First-principles data

- CuZn (Pm-3m), in tension along [111], other stresses relaxed: PBEsol (remark: not checked against measurements; in r2SCAN an instability sets in before the peak) engineering tensile strain at the peak stress 17.5 %
- OH-terminated α-cristobalite SiO$_{2}$(101) bearing 4.9 single Si–OH groups per square nanometer, C atom (in C3H9O4Si; bonded to 3 H and C) of the adsorbed product of the step O-SiHMe(OEt)* + O3 → O-SiH(OEt)(OOOMe)* (earlier: SiHMe(OEt)2 binds at O-H and loses OEt as EtOH), at a coverage of 0.61/nm²: PBEsol ΔSCF on r2SCAN+rVV10 geometries (remark: its lab check passed, but had no case like this; the product may have lower forms) core-level C 1s binding energy (from the vacuum level of the adsorbate-free surface, calibrated to one measured line) 290.44 eV
- CH2CH2OH adsorbed on Ru(0001) precovered with 1.9 (MeCp) per nm², 1.59 nm² cell: rev-vdW-DF2 shortest bond from adsorbate C to surface Ru 2.16 Å, shortest bond from adsorbate O to surface Ru 2.25 Å, longest C-H bond length within the adsorbate 1.11 Å, C-C bond length within the adsorbate 1.51 Å, C-O bond length within the adsorbate 1.47 Å, O-H bond length within the adsorbate 0.99 Å
- the reaction SiH2Cl2* → SiHCl2* + H* on Si-terminated NbSi2(10-12) precovered with 7.8 CH3O per nm², 1.53 nm² cell: rev-vdW-DF2 (remark: this method missed its lab check on clean surfaces' barriers; the surface itself rearranges; an adsorbed state may be short-lived; it may split as it lands; the saddle has no imaginary mode on a rigid slab; the layer rearranges into a higher form than its reference, and a lower one may exist) activation barrier from the adsorbed reactant 1.39 eV
- amorphous La$_{2}$Si$_{2}$O$_{7}$ with one added Ni atom, charge state 0, averaged over the lowest-energy site in each cell: DD-PBE0 on r2SCAN geometries (remark: not checked against measurements; a learned potential made the glass) solution energy (against a free Ni atom) -1.52 eV
- ZrSi2 (Cmcm), interstitial O, most stable site, O next to 1 Si and 1 Zr, O taken from H2O with release of H2: RPBE on rescaled r2SCAN geometries (remark: not checked against measurements) solution energy (without zero-point energy) 1.48 eV, solution energy (with zero-point energy from r2SCAN) 1.28 eV
- SiH$_{3}$(NiPr$_{2}$) on bare hex-La$_{2}$O$_{3}$(0001), undissociated, 0.83 molecules/nm²: r2SCAN+rVV10 net Bader charge on the adsorbate 0.05 e, vacuum level shift on adsorption 0.18 eV
- bare α-Al2O3(0001), reaction AlMe2(OiPr) → AlMe(OiPr)* + Me* (dissociative adsorption), 1.37 nm² cell: r2SCAN+rVV10 (remark: not checked against measurements) adsorption energy before reaction (negative if bound) -5.17 eV, reaction energy (from the separated reactants to the product) -5.17 eV, reaction energy (from the separated reactants to the product, at the best site found) -5.22 eV